Computed values

PBEsol on HSE06 geometries run on diamond cubic elemental silicon, Li_i-V_Si, charge +1, spin 1, about Cs symmetry, nucleus: Si with 4 Si at 2.35 to 2.36 Å, 3.65 Å from the atom with the most spin, mean of 2 alike finished: atomic spin population (Voronoi partitioning) = 0.030 electrons